Computed values

atomic N adsorbed on β-Si3N4(0001) with 6.0 Si-H and 6.0 NH per nm², coverage 0.67 per nm², reacted: NH (with H from the surface, on Si) by RPBE-D3//r2SCAN+rVV10 (remark: not checked against measurements; other products may be lower) => reactive adsorption energy from the gas (negative if exothermic) -3.98 eV
Si–H bond of Si(GeH3)3–H, a SiGe cluster model, cleaved by acid hydrolysis with H3O⁺ in water, 3 further explicit waters, etchant at 1 mol/L, direct path with no adduct by PBE0-D3(BJ)/SMD//B3LYP-D4 (remark: this method missed its lab check; probably too high, as the hydronium must stay beside the bond) => ΔG of the reactant complex vs. separated reactants (25 °C) 31.1 kJ mol⁻¹, Gibbs energy of the activated complex minus that of the isolated reactants at 25 °C (Si–O formation and Si–H rupture with 3-fold hydrogen transfer) 134.5 kJ mol⁻¹, ΔG of the product complex vs. separated reactants (25 °C) 5.2 kJ mol⁻¹
4H-SiC, O–S defect pair (O_i–S_C), 4H polytype, charge +1, spin 1/2, on the quasi-cubic site of C, about C1 symmetry, nucleus: Si with 1 O at 1.78 Å and 4 C at 1.90 to 1.95 Å, 1.9 Å from the atom with the most spin by HSE06 (remark: this charge is never the stable one) => spin-up minus spin-down electron count in the atom's Voronoi cell -0.008 electrons, local s-channel spin population (PAW-sphere projection) -0.002 electrons, l = 1 component of the spin population in the atom's PAW sphere -0.005 electrons
the reaction SiFN(CH3)2* → SiN(CH3)2* + F* on Si/Ti-terminated C54-TiSi2(131) (axes a < b < c) by harmonic transition-state theory on RPBE//rev-vdW-DF2 => 200 °C forward rate constant, log10(k/s⁻¹) 11.9, 300 °C forward rate constant, log10(k/s⁻¹) 12.0, 400 °C forward rate constant, log10(k/s⁻¹) 12.1, log10 of the reverse rate coefficient in s⁻¹ per surface site at 300 °C, for unit coverages of the reacting species 5.9
hafnon (HfSiO4), F–Al defect pair (FO–AlSi), charge +1, spin 1/2, about C1 symmetry, nucleus: Si with 4 O at 1.63 Å, 3.28 Å from the atom with the most spin by HSE06 (remark: the isotropic part lacks core polarization) => Si-29 contact hyperfine constant 2.27 MHz, anisotropic part b of the silicon-29 hyperfine interaction (where A∥ = a + 2b) -0.33 MHz
silicon vacancy near the interface of HfO2/SiO2 on the (001) surface of Si, 7.2 Å into the Si from interface 1, the upper (001) face of Si against SiO2, at a site bonded to 4 Si by HSE06 (remark: one site in one model; shallow levels aren't counted; a nearby site is lower; a lower state of another sort isn't counted; the defect moves or rebonds away from this site) => energetically favored charge state with EF at the VBM of silicon 1 e, equilibrium defect charge for the Fermi level at EC of Si -2 e
reaction of HF with SiF3–OSiH3 (model compound for SiO2) that cleaves the Si–O linkage in aqueous solution, 4 further explicit waters, etchant at 1 mol/L, associative path by ωB97M-V/SMD//B3LYP-D4 (remark: this method missed its lab check; no saddle was found, so a constrained structure stands in for it) => free energy of TS1 (Si–F formation with H transfer) relative to the isolated reactants at 25 °C 25.5 kJ mol⁻¹
3C-SiC(001)-2×1:H, neutral B atom on C's site, 1.52 nm² cell by rev-vdW-DF2//r2SCAN+rVV10 (remark: r2SCAN+rVV10 missed its lab check; a carrier lies partly on the slab's underside) => ΔE_seg from layer 8 to layer 2 (negative values favour segregation) -0.36 eV, segregation energy from the eighth atomic layer to the fourth atomic layer (between the dimer rows) (negative if favourable) 0.05 eV, segregation energy from the eighth atomic layer to the fourth atomic layer (under a dimer row) (negative if favourable) 0.20 eV, energy change on moving the substituent from the eighth atomic layer to the sixth (negative if favourable) 0.15 eV